Simulation summary

MoFe$_{5}$Ge$_{2}$ (space group P$\bar{4}$m2, no. 115) | PET-OMat-S (machine-learned potential) (remark: doubtful: the cell and its end members may not have kept one structure) | ΔH$_{mix}$ relative to Fe$_{3}$Ge (Pm$\bar{3}$n) and Mo$_{3}$Ge (Pm$\bar{3}$n): 92.36 meV/atom